First-principles data

[HSE06] single F-for-O substitution in amorphous-phase InGaZnO4, averaged over 4 sites where the replaced O was coordinated by 2 Ga and 1 Zn (remark: a learned potential made the glass; not checked against measurements; some sites trap no further electrons; some of its traps are shallow in r2SCAN, and may ionise in a larger cell): transition level (+1/−1) below Ec = -0.67 eV